| crystal | system | functional | remark | Cu 2p3/2 binding energy (referenced to the Fermi level, calibrated to one measured line) [eV] | copper 2p3/2 core-electron binding energy shift (ΔCEBE) from the same level in the substrate [eV] |
|---|---|---|---|---|---|
| adsorbate-free Cu(111) | surface Cu atom (bonded to 9 Cu, and to Al of the adsorbate; level with the adsorbate-free surface's top heavy atom; one of 2 alike) beside the adsorbed product of the step AlCl3 → AlCl2* + Cl*, adsorbate coverage of 1.14 per nm² | RPBE ΔSCF on r2SCAN+rVV10 geometries | its lab check passed, but had no case like this; the product may have lower forms | 933.00 | 0.19 |